Computed values

tetragonal Ni5Ga2Ge (I4/mmm) | DFT-r2SCAN | unsigned quadrupole coupling constant (QCC) of Ge 1.58 MHz | maximum germanium nuclear quadrupole resonance (NQR) frequency 0.264 MHz